{"compound": "Ag replacing Si at a (011) twin boundary in NiSi (MnP-type)", "system": "solute coverage 3.01 atoms/nm²", "method": "r2SCAN meta-GGA", "remark": "the solute's site lies off the boundary plane", "shortest Ag-Ni distance [Å]": 2.51, "shortest Ag-Si distance [Å]": 2.68, "Bader charge of the Ag solute [e]": -0.05, "expansion normal to the boundary, relative to the clean one [Å]": 0.12}